DFT results

Formula & Symmetry & System & Functional & Remark & Result \\
\hline
ZrTiNbN$_3$ & Imm2 & (010) surface plane, film thickness 4.4 Å & DFT-r2SCAN & - & DOS within ~0.2 eV of E$_F$ 0.444 states/eV per atom \\
FeSb$_2$ & Pnnm & (010) surface plane, film thickness 6.4 Å & DFT-r2SCAN & doubtful & DOS within ~0.2 eV of E$_F$ 0.336 states/eV per atom \\
AuGa & Pnma & (001) surface, 16.1 Å film & optB88-vdW & doubtful & DOS within ~0.2 eV of E$_F$ 0.354 states/eV per atom \\
rutile VO2 & P42/mnm & - & DFT-PBE & - & DOS within ~0.2 eV of E$_F$ 0.489 states/eV per atom; spin polarization near the Fermi level 91.61 %; largest local spin magnetic moment μ$_{spin}$ 0.818 μ_B \\
FeB-type YNi & Pnma & (010) surface plane, film thickness 4.1 Å & DFT-PBEsol & doubtful & DOS within ~0.2 eV of E$_F$ 0.509 states/eV per atom \\
VMoC & I$\bar{4}$m2 & (100) surface plane, film thickness 4.2 Å & DFT-r2SCAN & - & DOS within ~0.2 eV of E$_F$ 0.666 states/eV per atom \\
PdAu & R$\bar{3}$m & (11$\bar{2}$0) surface plane, film thickness 8.4 Å & DFT (LDA) & - & DOS within ~0.2 eV of E$_F$ 1.037 states/eV per atom \\
Ti$_2$CN & Pmmn & - & DFT-PBE & - & DOS within ~0.2 eV of E$_F$ 0.289 states/eV per atom \\
hcp Lu & - & - & DFT-PBE & - & DOS within ~0.2 eV of E$_F$ 1.627 states/eV per atom; mean Fermi velocity ⟨v$_F$⟩ 3.069 10⁵ m/s \\
Ni2Cu3 & C2/m & (001) surface, 7.9 Å film & DFT (LDA) & - & DOS within ~0.2 eV of E$_F$ 1.157 states/eV per atom \\
RhNiAs & P4/nmm & (100) surface plane, film thickness 7.1 Å & DFT-r2SCAN & - & DOS within ~0.2 eV of E$_F$ 0.573 states/eV per atom \\
CoNiSi$_2$ & Pmn2$_1$ & (010) surface plane, film thickness 5.2 Å & DFT-PBEsol & - & DOS within ~0.2 eV of E$_F$ 0.976 states/eV per atom \\